Computed values

Crystal, Case, Theory, Average carrier speed at the Fermi level [×10⁵ m/s]
Ti2Ni-type Mg2Pd, relaxed using the r2SCAN functional, r2SCAN, 6.52